Q: What does DFT-r2SCAN give for Fe₈Ge₃SiZr₂ [Amm2, orthorhombic] (spins alternating (100) planes)?
A: The density of states within about 0.4 eV of the Fermi level is 0.728 states/eV per atom, the largest spin moment on one atom is 2.447 μB and the energy relative to the ferromagnetic start is 98.65 meV per Fe atom.

Q: What does MACE-MPA-0 (machine-learned potential) give for B₅N₄P [I4̄m2, tetragonal] (remark: doubtful: it relaxed to a cell whose proportions differ from the given one's by over 8%; without LO-TO splitting)?
A: The highest zone-center phonon frequency is 1039 cm⁻¹.